## ScGaAl2N4 (space group P4mm)
MACE-MPA-0+D3(BJ) (machine-learned potential) results
energy of formation: -1.17 eV per atom

## C15 NaAu2
r²SCAN results
remark: doubtful: it includes the strain energy of another functional's geometry
energy of formation: -0.40 eV per atom